Computed values

amorphous mixed oxide of indium, gallium and zinc in the atomic proportions 1:3:6, O atom (bonded to 1 Ga and 2 Zn at 1.79 to 2.04 Å), quenched sample no. 3, free of defects
functional: LAK on r2SCAN geometries
remark: such values missed their lab check; a learned potential made the glass
quadrupole coupling C_Q of ¹⁷O: 4.28 MHz

gaseous GaMe3, name: trimethylgallium (TMGa)
functional: binary-encounter-Bethe (BEB) theory on Hartree-Fock orbitals with an ωB97M-V threshold
remark: not checked against measurements
peak total electron-impact ionization cross section: 12.4 Å²
electron energy at the peak of the ionization cross section: 72 eV

wurtzite Ga0.75Sc0.25N with La on 8.33% of the cation sites, stress-free, one quasi-random Ga32Sc12La4N48 cell, lowest unconstrained path found for polarization reversal in 48 formula units
functional: r2SCAN+rVV10
remark: not checked against measurements
switching barrier: 74.3 meV per formula unit

tantalum-doped 2H-WSe₂ (P63/mmc) at a doping level of 6.7×10²⁰ atoms/cm³ (4.17% W-site substitution), bulk layered crystal, periodic array of neutral dopants, at the undoped r2SCAN+rVV10 lattice, site symmetry -6m2
functional: r2SCAN+rVV10
remark: not checked against measurements
mean nearest-neighbor distance of Ta: 2.565 Å
displacement of Ta from the lattice site: 0.00 Å
mean nearest-neighbor distance of the replaced atom in the undoped host: 2.533 Å

beta-Si3N4 [P63/m], Mn on Si's site, charge -1, spin 2, about Cs symmetry, nucleus: Si with 4 N at 1.70 to 1.74 Å, 2.99 Å from the atom with the most spin
functional: DD-PBE0 on HSE06 geometries
remark: the isotropic part lacks core polarization
isotropic ²⁹Si hyperfine coupling a: -4.70 MHz
axial ²⁹Si hyperfine coupling b (A∥ = a + 2b): -0.79 MHz

gas-phase dissociative ionization e⁻ + OMCTS → C8H23O4Si4⁺ (SMILES [CH2][Si]1(C)O[Si](C)(C)O[Si](C)(C)O[Si](C)(C)O1) (rearranged) + H + 2 e⁻, parent molecule: octamethylcyclotetrasiloxane
functional: B2GP-PLYP-D3(BJ)//ωB97X-D3(BJ)
remark: not checked against measurements
thermochemical threshold energy at 0 K: 9.54 eV

free-standing (100) slab of antipolar orthorhombic (Pbca) HfO₂ with 6 cation layers, top and bottom surfaces each with 2 O swapped for as many NH per 26 Å², Miller indices of the 10.0 × 5.2 × 5.0 Å cell
functional: r2SCAN+rVV10
remark: not checked against measurements
mean bond length of NH2 bound to 2 cations (at the surface): 2.26 Å
mean Bader charge of NH2 bound to 2 cations (at the surface): -0.61 e
mean bond length of O bound to 2 cations (at the surface): 1.99 Å
mean Bader charge of O bound to 2 cations (at the surface): -1.28 e
mean bond length of O bound to 4 cations (at the surface): 2.20 Å
mean Bader charge of O bound to 4 cations (at the surface): -1.37 e

Al₃Zr [I4/mmm, tetragonal], silicon dopant on an aluminum site, D0_23-ordered, aluminum site at Wyckoff 4c
functional: r2SCAN
relaxation volume (200-site supercell): -3.7 Å³
distance from the defect atom to the nearest Zr atom: 2.81 Å
Bader charge of the Si defect atom: -1.55 e

O elimination from cyclo[CH(O)CH₂CH₂CHCHCH]* on Ru(101̄5) to give chd* + O*, chd: 1,3-cyclohexadiene
functional: RPBE//rev-vdW-DF2
activation barrier from the adsorbed reactant: 0.21 eV

wurtzite BeO [P63mc], P on O's site, neutral, 1 unpaired electron
functional: PBEsol
remark: its small supercell probably lowers the symmetry; from a small supercell, whose images affect the defect strongly
distance from P to Be (the nearest Be): 1.92 Å
distance from P to Be (the 2nd nearest Be): 1.95 Å
distance from P to Be (the 3rd nearest Be): 1.98 Å
distance from P to Be (the 4th nearest Be): 1.99 Å

gas-phase dissociative ionization e⁻ + MoMe6 → MoMe5 + CH3⁺ + 2 e⁻
functional: B2GP-PLYP-D3(BJ)//ωB97X-D3(BJ)
remark: not checked against measurements
thermochemical threshold energy at 0 K: 10.82 eV

4H-CSi [P6₃mc, hexagonal], osmium dopant on a silicon site, Si_h site, net magnetic moment 0 μB when the charge is 0 and 1 μB when it is -1
functional: r2SCAN
remark: such barriers missed their lab check, and real ones can be far lower
classical capture barrier from the configuration-coordinate curves (electron capture at charge 0): 0.00 eV
Marcus capture barrier (electron capture at charge 0): 0.00 eV

melt-quenched amorphous InGaZnO₄ (quench rate 270 K/ps), O atom (bonded to 1 In, 1 Ga and 1 Zn; 3.13 Å from the defect) at an O vacancy (charge +2; the missing O was bonded to 2 In and 2 Zn; nearest metals Zn at 1.6 Å, Zn at 1.9 Å, In at 2.5 Å, In at 2.6 Å and Ga at 3.0 Å)
functional: r2SCAN
remark: not checked against measurements; a learned potential made the glass; includes a lasting rearrangement of the glass; without the cell's charged background, about 0.2 eV higher per unit of positive charge; with the core hole its sign may differ
initial-state O 1s binding-energy shift (relative to its element's mean in the defect-free film): 0.02 eV
initial-state O 1s binding-energy shift (relative to the same atom without the defect): -0.15 eV

HfO₂ + 6.25 at.% Lu + 6.25 at.% Nb (cation basis), orthorhombic Pbca, antipolar, no applied stress, one SQS realization with cell contents Hf₂₈Lu₂Nb₂O₆₄
functional: r2SCAN
remark: not checked against measurements
energy relative to the polar Pca21 phase: -14.2 meV per formula unit

carbon-depositing step CCHCHC* → CHCHC* + C* on the (211) face of iridium
functional: optB88-vdW//rev-vdW-DF2
remark: not checked against measurements
reaction energy (each species adsorbed separately): -0.35 eV

ZrF₄ + CH₃OH → Zr(CH₃O)F₃ + HF (gas-phase protonolysis)
functional: transition-state theory with Eckart tunneling on ωB97M-V//ωB97X-D3(BJ)
remark: this method missed its lab check on rates; overstated, as the saddle lies below the reactants
log10 of the rate constant in cm³ molecule⁻¹ s⁻¹ (100 °C, high-pressure limit): -13.8
log10 of the rate constant in cm³ molecule⁻¹ s⁻¹ (200 °C, high-pressure limit): -13.6
log10 of the rate constant in cm³ molecule⁻¹ s⁻¹ (300 °C, high-pressure limit): -13.5
log10 of the rate constant in cm³ molecule⁻¹ s⁻¹ (400 °C, high-pressure limit): -13.5

elementary step SiBr₃CH₃* + * → SiBr₃* + CH₃* on Si-terminated TaSi₂(101̄2)
functional: optB88-vdW//rev-vdW-DF2
remark: not checked against measurements
reaction energy (each species adsorbed separately): -0.50 eV

amorphous mixed oxide of indium, gallium and zinc in the atomic proportions 1:3:2, H on metal at an O vacancy holding two H (charge 0)
functional: r2SCAN
remark: such values missed their lab check, which had only other elements; a learned potential made the glass; some sites aren't minima in HSE06; some sites include a lasting rearrangement of the glass
size of the quadrupole coupling C_Q of ²H (mean over 12 sites): 0.075 MHz
size of the quadrupole coupling C_Q of ²H (lowest of 12 sites): 0.039 MHz
size of the quadrupole coupling C_Q of ²H (highest of 12 sites): 0.098 MHz
scatter (1σ) of the size of the quadrupole coupling C_Q of ²H (over 12 sites): 0.017 MHz

wurtzite AlN [P6₃mc, hexagonal], tungsten dopant on an aluminum site, q = +1, 2 unpaired spins
functional: r2SCAN
on-site force constant of W (softest direction): 16.1 eV/Å²
on-site force constant of W (intermediate direction): 33.8 eV/Å²
on-site force constant of W (stiffest direction): 33.8 eV/Å²

TiO₂ (anatase, 8 f.u.) with Ti partially replaced by 1 Sr and 2 Ta, stress-free P1 structure, lowest-energy arrangement identified, parent anatase axes, a ≤ b
functional: LDA
remark: the same calculation in r2SCAN+rVV10 missed its lab check; the cell is polar, so this may be a frozen ferroelectric's response
soft-mode frequency along a: 235 cm-1
soft-mode frequency along b: 117 cm-1
soft-mode frequency along c: 256 cm-1
soft-mode share of the ionic permittivity along a: 0.13
soft-mode share of the ionic permittivity along b: 0.24
soft-mode share of the ionic permittivity along c: 0.14

SiH₃ adsorbed on a bare RuAl(110) slab, not dissociated, surface concentration 1.00E14 cm-2
functional: vdW-DF2
remark: partly dissociated, with a bond stretched by over 18%; at best metastable, as a reacted form is lower in r2SCAN+rVV10
shortest bond from adsorbate Si to surface Ru: 2.55 Å

AuGeSc [P6₃mc, hexagonal], DFT-r2SCAN optimised crystal structure
functional: HSE06 + Boltzmann transport with a constant relaxation time
remark: the same calculation in r2SCAN missed its lab check on Hall coefficients for a constant mean free path; its Fermi surface is small, so slight doping could change this greatly; a component's sign depends on the scattering that is assumed
ordinary weak-field Hall coefficient at 295 K (negative if electron-like) (field along a): 259 ×10⁻¹⁰ m³/C
ordinary weak-field Hall coefficient at 295 K (negative if electron-like) (field along c): 357 ×10⁻¹⁰ m³/C
ordinary weak-field Hall coefficient at 295 K (negative if electron-like) (averaged over directions): 292 ×10⁻¹⁰ m³/C

amorphous Al₂O₃ capped with amorphous HfO₂, Hf atom (bonded to 6 O at 1.93 to 2.79 Å; 2.5 Å from the defect's centre; 1.1 Å into the amorphous HfO2 from the interface) at an O vacancy (charge +2; 1.0 Å into the amorphous Al2O3 from the interface) in a stack
functional: PBEsol ΔSCF on HSE06 geometries
remark: atoms' shifts narrowly missed their lab check; one small model of the interface; includes a wider rearrangement of the stack; the frozen core made Hf's shifts 21% too large in test molecules
core-level Hf 4f binding-energy shift (relative to the mean line inside the amorphous HfO2 without the defect): 0.39 eV
initial-state part of the Hf 4f shift (relative to the mean line inside the amorphous HfO2 without the defect): 0.22 eV
final-state (screening) part of the Hf 4f shift (relative to the mean line inside the amorphous HfO2 without the defect): 0.17 eV

wurtzite-type GaN with scandium substituted on 41.7% of the cation sites, (0001) monodomain film, in-plane biaxial strain -2%, a single quasi-random Ga₂₈Sc₂₀N₄₈ configuration
functional: r2SCAN+rVV10
clamped-ion piezoelectric constant e33: -0.99 C/m²
internal-strain part of the piezoelectric constant e33: 2.23 C/m²
clamped-ion elastic constant C33: 361 GPa

Hf₀.₅Zr₀.₅O₂ (Pca2₁) doped with Ce at 6.25% of the cation sublattice, in-plane lattice fixed to the polar phase's (111) plane at -1% biaxial strain, most stable orientation of this phase, one Hf₁₅Zr₁₅Ce₂O₆₄ special quasirandom structure
functional: LDA
remark: not checked against measurements
shortest edge of the pseudocubic cell: 5.013 Å
middle edge of the pseudocubic cell: 5.032 Å
longest edge of the pseudocubic cell: 5.186 Å

CH₃CHNCH₃ adsorbed on the Ni/Si-terminated NiSi(111) surface
functional: detailed balance with unit sticking on RPBE//rev-vdW-DF2
remark: the same calculation in rev-vdW-DF2 missed its lab check on binding energies
log10 of the desorption rate constant in s⁻¹ (200 °C): 8.2
log10 of the desorption rate constant in s⁻¹ (300 °C): 10.0
log10 of the desorption rate constant in s⁻¹ (400 °C): 11.2

the gas-phase reaction BMe2(OMe) → BHMe2 + HCHO
functional: ωB97M(2)//PBE0-D3(BJ)
remark: not checked against measurements
reaction enthalpy at 298 K: 230.8 kJ/mol

native copper oxide modeled as Cu₂O(100) with 5.6 bridging OH nm⁻², reaction O-H* + MoCl5 → O-MoCl4* + HCl at a full inhibitor layer of (dimethylamino)trimethylsilane (bound by SiMe3(NMe2) + H* → SiC3H9* + C2H7N; 2.8 per nm²), 1.43 nm² supercell, gas pressure 10 Pa
functional: transition-state theory on optB88-vdW//r2SCAN+rVV10
remark: not checked against measurements; an unconfirmed saddle; its electronic state is in doubt; the adsorbed precursor is ionized, so this holds only at about one per cell; with estimated vibrations
Arrhenius activation energy of the reaction from the adsorbed state (400 °C): 2.28 eV
log10 of the rate constant of the reaction from the adsorbed state in s⁻¹ (400 °C): -4.4

CH₂OH(a) → HCHO(a) + H(a) on the Mo(321) facet
functional: harmonic transition-state theory on optB88-vdW//rev-vdW-DF2
remark: the same calculation in rev-vdW-DF2 missed its lab check on barriers
log10 of the forward rate constant in s⁻¹ (200 °C): 8.3
log10 of the forward rate constant in s⁻¹ (300 °C): 9.1
log10 of the forward rate constant in s⁻¹ (400 °C): 9.7
log10 of the backward rate constant in s⁻¹ (300 °C, per site at unit coverages): -2.2

HCl on Si-terminated CoSi₂(111)
functional: detailed balance with unit sticking on r2SCAN+rVV10//rev-vdW-DF2
remark: the same calculation in rev-vdW-DF2 missed its lab check on binding energies
log10 of the desorption rate constant in s⁻¹ (200 °C): 12.0
log10 of the desorption rate constant in s⁻¹ (300 °C): 12.3
log10 of the desorption rate constant in s⁻¹ (400 °C): 12.5

dissociation of Al(N(CH₃)₂)2(Me-amd)* into Al(N(CH₃)₂)2* and Me-amd* on Al/Rh-terminated RhAl(110), Me-amd: N,N'-dimethylacetamidinate
functional: harmonic transition-state theory on RPBE//rev-vdW-DF2
remark: the barrier may be far too high, as the path may not begin at the reactant's lowest pose
log10 of the forward rate constant in s⁻¹ (200 °C): 9.1
log10 of the forward rate constant in s⁻¹ (300 °C): 9.9
log10 of the forward rate constant in s⁻¹ (400 °C): 10.5
log10 of the backward rate constant in s⁻¹ (300 °C, per site at unit coverages): 5.4
log10 of the reaction probability per collision from the gas (300 °C): -12.9

free-standing (0001) film of 2 cation layers cut from hexagonal (P-3m1) La2O3, orientation given in the axes of a 3.9 × 3.9 × 6.1 Å cell, both faces clean
functional: r2SCAN+rVV10
remark: not checked against measurements; the k-mesh can miss a band edge
ionisation energy (mean of both faces): 5.82 eV
electron affinity (mean of both faces): 1.46 eV
calculated band gap (counting any surface states): 4.4 eV